Simulation summary

PBE0-D3(BJ)/SMD//B3LYP-D4 with no outer waters predicts that the aqueous conversion of [In(C5HF6O2)(H2O)4]²⁺ (octahedral, singlet, ligand bound by 2 carbonyl O) to [In(C5HF6O2)(H2O)6]²⁺ (square antiprismatic, singlet, ligand bound by 2 carbonyl O) (balanced by liquid water; ligand, in any protonation state: hexafluoroacetylacetonate) (remark: not checked against measurements) has a standard free energy change ΔG° at 25 °C of 33.7 kJ/mol. r2SCAN with HSE06 band edges predicts that Cr on C's site in 4H-SiC (P63mc) (on the 2a site with 4 Si neighbours at a mean 1.89 Å) (remark: less sure for a partly filled d or f shell; a charge may not be stable; an unsure finite-size correction; the host's gap may be too narrow; this method missed its lab check) has an E(+2/+3) - E_VBM of 0.28 eV and an E_CBM - E(+2/+3) of 2.86 eV. CCSD(T)//ωB97X-D3(BJ) gives the gas-phase ion-pair formation e⁻ + SiF(NH2)2 → Si(NH2)2⁺ + F⁻ + e⁻ (remark: not checked against measurements) a 0 K thermochemical limit for the reaction of 9.47 eV. transition-state theory on r2SCAN+rVV10 predicts that the reaction Ru(chd)(CO)3 → Ru(chd)(CO)2* + CO* (Ru(chd)(CO)3 = tricarbonyl(1,3-cyclohexadiene)ruthenium) at a full inhibitor layer of butanal (bound by butanal → C4H7O* + ½ H2; 5.6 per nm²) on bare TiN(100) (1.78 nm² cell, gas at 10 Pa) (remark: not checked against measurements; a structure isn't fully relaxed; from a constrained structure, not a true saddle; its electronic state is in doubt; with estimated vibrations) has a log10 of the prefactor of the reaction from the adsorbed state in s⁻¹ at 250 °C of 11.3 and a log k (base 10, k in s⁻¹) for the surface reaction from the adsorbed state at 250 °C of -39.9. r2SCAN predicts that an O atom (bonded to 1 Ga and 3 Zn; 3.46 Å from the defect) at interstitial H (charge -1; as a hydroxyl; nearest metals In at 2.5 Å, In at 2.6 Å, Zn at 2.6 Å, Zn at 2.8 Å and In at 2.9 Å) in amorphous In-Ga-Zn-O (In:Ga:Zn = 1:1:2) (remark: not checked against measurements; a learned potential made the glass; metals trap two of the electrons, and in HSE06 such forms are almost never as stable as charge +1; without the cell's charged background, about 0.2 eV higher per unit of positive charge; with the core hole its sign may differ) has an O 1s binding energy shift in the initial-state approximation, relative to the O mean in the pristine film of -0.70 eV and an initial-state contribution to the O 1s binding energy shift, referenced to the same atom with no defect present of -0.20 eV. ωB97M-V/SMD//B3LYP-D4 predicts that the aqueous oxidation of the Ge-Ge bond of GeH2(GeH3)-GeH3 (a cluster model of germanium) by ClO⁻ (3 further explicit waters, etchant at 1 mol/L, one-step oxidation) (remark: this method missed its lab check; the change with temperature is unreliable; ωB97M-V's barriers for Ge and SiGe are far above those from measured etch rates) has an activation free energy at 80 °C (largest rise from the reactants or any earlier minimum) of 139.3 kJ/mol and a log10 of the Eyring rate constant per bond (s⁻¹) at 80 °C and 1 M etchant of -7.7. r2SCAN-D4//ωB97X-D3(BJ) predicts that gaseous GaCl2(OPh) (name: dichloro(phenoxo)gallium) (remark: not checked against measurements) has an ionization energy without geometry relaxation of 8.54 eV, a first adiabatic ionization energy of 8.09 eV, a VEA of 0.48 eV, an adiabatic electron affinity EA_ad of 2.01 eV and a vertical detachment energy (VDE) of the anion of 3.52 eV. HSE06 predicts that free-standing ML β-ZrNCl containing one C_Cl point defect (remark: the carrier is lower when delocalised; a charge is only barely stable; such values missed their lab check) has an E(−2/−1) - E_VBM of 3.74 eV, an E_CBM - E(−2/−1) of -0.85 eV and a vacuum-aligned ε(-1/-2) of -3.69 eV. HSE06 on r2SCAN+rVV10 geometries gives the 180-degree domain wall lying in (100) in ferroelectric Pca21 Hf0.5Zr0.5O2 (with the tetragonal pattern reversed and the polar layers in register, cations ordered in planes that alternate along c, at -1% biaxial strain across the polar axis) (remark: not checked against measurements) a theoretical band gap (of a single domain, on the supercell's k-mesh) of 5.64 eV, a theoretical band gap (with the walls, on the supercell's k-mesh) of 5.51 eV, a VBM shift relative to a single domain of 0.14 eV and a conduction band edge energy referenced to the single-domain conduction band edge of 0.00 eV. optB88-vdW//r2SCAN+rVV10 gives the reaction MoCl5 → MoCl4* + Cl* at a full inhibitor layer of (dimethylamino)trimethylsilane (bound by SiMe3(NMe2) + H* → SiC3H9* + C2H7N; 2.7 per nm²), less one molecule per cell, on native oxide of tungsten, modeled as amorphous WO3 with 4.1 OH per nm² (supercell area of 1.46 nm²) (remark: not checked against measurements; from a constrained structure, not a true saddle; one patch of a glass that a learned potential made) a transition-state energy referenced to the reactants at infinite separation of -0.69 eV, a transition-state energy relative to the adsorbed state of 0.30 eV and a transition-state energy difference between the inhibited and uninhibited surfaces (inhibited − uninhibited, each at its best site) of 0.12 eV. detailed balance with unit sticking on rev-vdW-DF2 predicts that CH3CH(CH3)CH3 on the mixed aluminum/rhodium-terminated RhAl (110) surface (remark: this method missed its lab check on binding energies) has a desorption rate constant at 200 °C, log10(k/s⁻¹) of 10.6, a desorption rate constant at 300 °C, log10(k/s⁻¹) of 11.4 and a desorption rate constant at 400 °C, log10(k/s⁻¹) of 11.9. ωB97M-V/SMD//B3LYP-D4 gives Si-Si oxidation in Si(OH)3-SiH3 (Si cluster model) by aqueous H2O2 + HF (3 further explicit waters, etchant at 1 mol/L, its parts already together, an alternative to the lowest path found, multistep oxidation) (remark: this method missed its lab check) an activation free energy at 25 °C (largest rise from the reactants or any earlier minimum) of 105.3 kJ/mol. r2SCAN+rVV10 gives the reaction Al-N + H2O → Al-OH + H-N of one molecule with one Al-N bond in amorphous phase of Al3O3N (at one 1.78 Å bond picked as typical, with the attacked Al bonded to 2 O and 2 N, and the leaving N to 4 Al at angles of 94°, 110° and 116° to the bond, in the product) (remark: a learned potential made the glass; other bonds change too; the attacked bond doesn't fully break) a distance between the attacked Al and the leaving N of 1.83 Å, an Al···O separation of the attacked centre and the guest molecule's O of 1.88 Å, an O(molecule)–H(transferred) distance of 3.26 Å and a separation between the departing nitrogen and the hydrogen being transferred of 1.03 Å. HSE06 (relaxed in HSE06) predicts that interstitial hydrogen in amorphous indium gallium zinc oxide (In:Ga:Zn = 2:1:3) (mean over samples) (remark: a learned potential made the glass; the activation energy is too high, to judge by measurements) has a long-range E_m from the lowest-energy site in the +1 charge state of 1.37 eV. RPBE ΔSCF on r2SCAN+rVV10 geometries predicts that a C atom (bonded to H, O and 2 C) of intact adsorbed iPrOH on Mo(110), with half a layer of O in threefold hollows (2×1) (coverage 0.89 per nm²) (remark: not checked against measurements) has a core-level C 1s binding-energy shift (relative to C bonded to H, O and 2 C in gaseous iPrOH, after adding the adsorbate-free surface's work function) of -0.49 eV. r2SCAN predicts that an In atom (bonded to 5 O; 3.48 Å from the defect) at interstitial H (charge -1; as H on metal; nearest metals Ga at 1.7 Å, Zn at 1.9 Å, Ga at 2.4 Å, Ga at 2.6 Å and Ga at 3.2 Å) in non-crystalline InGaZnO4 formed by cooling at 3 kelvin per picosecond (remark: not checked against measurements; a learned potential made the glass; usually not the lowest form at this charge; without the cell's charged background, about 0.2 eV higher per unit of positive charge; with the core hole its sign may differ) has an In 1s binding energy shift in the initial-state approximation, relative to the In mean in the pristine film of 0.29 eV and an initial-state contribution to the In 1s binding energy shift, referenced to the same atom with no defect present of 0.00 eV. CCSD(T)//PBE0-D3(BJ) gives the gas-phase reaction Ru(Me-amd)2(CO)2 + NH3 → Ru(NH2)(Me-amd)(CO)2 + HMe-amd (Me-amd: N,N'-dimethylacetamidinato) (remark: not checked against measurements; the saddle lies below the separated products; the reactants first form a complex; the barrier from the reactants' complex may be much higher) a single-step enthalpy barrier at 298 K from separated reactants of -11.1 kJ/mol. one-shot HSE06 on r2SCAN+rVV10 orbitals and geometries predicts that a free-standing (111) film of 5 cation layers cut from non-polar orthorhombic (Pbcn) HfO2 (indexed on a 4.9 × 5.7 × 5.2 Å cell, with 2 × (O replaced by NH) on each face per 48 Å² cell) (remark: not checked against measurements; it may have no barrier to the lower form; only metastable) has a γ_surf (mean of both faces, relative to the crystal and free NH3 and H2O at 0 K) of 2.08 J/m^2, an excess energy over the bulk monoclinic (P21/c) polymorph and free NH3 and H2O molecules at 0 K of 690.6 meV per cation and a ΔE_rxn of the bare slab with NH3, evolving H2O, per O exchanged for NH (negative if exothermic) of 1.091 eV. scalar-relativistic LDA predicts that the Lu–Bi pair (neutral atoms, isolated) (lowest electronic state found, relative to the separated-atom limit) (remark: not checked against measurements) has an interaction energy ΔE_int at 1 Å of 335.6 eV and an interaction energy ΔE_int at 1.1 Å of 215.9 eV. r2SCAN molecular dynamics predicts that the recoil ejection of H from the surface of Si(100)-(2×1), with one H on each dimer atom, then modified (added HCl: 2.5 per nm²) (kick along the outward normal to the H atom, which has 1 H-Si bond to the surface and lies 0.32 Å below the highest atom, 1.18 nm² cell at 0 K) (remark: not checked against measurements) has an estimated kinetic energy remaining in the outward motion of H once free of the surface, given a recoil of 4.171 eV of 0.17 eV and an estimated kinetic energy remaining in the outward motion of H once free of the surface, given a recoil of 5.507 eV of 1.58 eV. r2SCAN ΔSCF on r2SCAN+rVV10 geometries predicts that a Cl atom (bonded to Hf, and to Al of the surface; one of 2 alike) of intact adsorbed HfCl4 on AlN(0001) surface with three F atoms per four surface Al atoms (coverage 1.00 × 10¹⁴ cm⁻²) (remark: its lab check passed, but had no case like this; the slab has an unscreened polarization field; the slab's own field lowers the top's lines by roughly 0.55 eV against the substrate's; a bond of the surface opens) has an E_B(Cl 2p3/2) (adsorbate-free surface E_vac = 0, calibrated to one experimental line) of 205.64 eV. PBEsol + Kubo-Greenwood gives site-exchange disorder in Al3Ni (Pnma) (chemical long-range order 0.75 on a scale from 0 for random to 1 for ordered, stationary atoms, mean over directions) (remark: not checked against measurements) a residual (zero-temperature) resistivity of 57.5 μΩ-cm. r2SCAN+rVV10//rev-vdW-DF2 predicts that the SiBr3N(CH3)2(a) → SiBr2N(CH3)2(a) + Br(a) step on the C49-TiSi2(021) slab terminated by Si (bulk cell with a < c < b) (remark: not checked against measurements) has an energy of reaction with all species adsorbed separately of -1.28 eV. r2SCAN+SOC predicts that PdAl (P213) (remark: not checked against measurements) has a squared Drude plasma energy of 17.3 eV². RPBE//r2SCAN+rVV10 gives the reaction Al(CH3)3(g) → Al(CH3)2* + CH3* (dissociative adsorption; Al(CH3)2 goes to the As atom and CH3 to the Al atom) at two bonded surface atoms (bare Al and bare As) on clean AlAs(110) surface (surface supercell of 1.36 nm²) (remark: r2SCAN+rVV10 missed its lab check on barriers) a forward reaction barrier from the adsorbed state of -0.05 eV, an apparent barrier referenced to separated reactants of -0.35 eV, an activation energy of the reverse reaction of 0.00 eV and an E_a,overall (largest energy increase from any state to a later one) of 0.00 eV. HSE06 gives interstitial O near the interface of amorphous Al2O3 on amorphous InGaZn4O7 (5.4 Å into the amorphous Al2O3 from interface 2, bonded to 1 O at charge +2, bonded to 4 Al at charge -2) (remark: one site in one model; the defect moves or rebonds away from this site) an integrated spin density in charge state 0 of 0.00 Bohr magnetons, a length of the shortest bond formed by the O atom, with Al, charge state 0 of 1.75 Å and an IAO-based partial atomic charge on O at total charge 0 of -0.90 e. r2SCAN predicts that a freestanding (110) thin film (t = 1.21 nm) of rhodium (Rh) (Fm-3m) (9 atomic planes, ordered array of 9.8 Cl adatoms per nm² on the upper surface) (remark: magnetic here, unlike the bulk, perhaps spuriously) has a Cl height above the topmost atom of the film of 1.50 Å, a minimum distance between adsorbed Cl and its nearest Rh neighbor of 2.42 Å and a shortest distance from adsorbed Cl to Cl of 2.69 Å. vdW-DF2 gives trimethylaluminium on clean Pt(111) (adsorbed without dissociation, 0.94/nm²) (remark: the same calculation in r2SCAN+rVV10 missed its lab check; counts from the monomer, though the vapour can be largely dimers; at best metastable, as a reacted form is lower in r2SCAN+rVV10) an adsorption energy, defined as E(adsorbate/surface) − E(surface) − E(free adsorbate) of -0.60 eV. ωB97M-V//ωB97X-D3(BJ) gives CoCl(OH)⁺ → Cl⁺ + Co(OH) in the gas phase (remark: not checked against measurements; spin-contaminated) a D(0 K) of 7.26 eV. PBEsol predicts that vacancy-compensated Y-doped Pca2₁ Hf0.5Zr0.5O2, Y on 12.5% of cation sites and vacancies on 3.12% of O sites (single-domain (001) epitaxial film at +2% in-plane biaxial strain, single Hf14Zr14Y4O62 SQS, 1 ∥ long axis, 3 ∥ polarization defined relative to the fluorite phase) (remark: not checked against measurements) has a clamped-film piezoelectric coefficient d33,f along the film normal of -4.72 pm/V. RPBE on rescaled rev-vdW-DF2 geometries gives As substituting for one Ru atom 2.3 Å beneath the stepped Ru(10-15) surface (remark: the same calculation in rev-vdW-DF2 missed its lab check on pure metals) a ΔE for host + AsH3(g) → host with As in place of one Ru + 3/2 H2(g) + Ru(s) of 0.11 eV and an energy change on moving the impurity to this site from an equivalent site 3.9 Å below the surface of -0.34 eV. harmonic transition-state theory on rev-vdW-DF2 gives the reaction NiF2* → NiF* + F* on Ni/Si-terminated NiSi(111) (remark: this method missed its lab check on barriers; the saddle has no imaginary mode on a rigid slab; the surface itself rearranges; the barrier may be too low, as DFT didn't follow the whole path) a log10 of the rate constant of the forward reaction in s⁻¹ at 200 °C of 11.3, a log10 of the rate constant of the forward reaction in s⁻¹ at 300 °C of 11.6 and a log10 of the rate constant of the forward reaction in s⁻¹ at 400 °C of 11.8.